DFT results

B3 BeS / r2SCAN shifted to the HSE06 gap / refractive index at long wavelengths: 2.22 / electronic permittivity: 4.92 / refractive index at 589 nm: 2.27 / Abbe number: 33 / onset of direct absorption at 1 per μm: 6.79 eV / calculated onset above band gap: 2.71 eV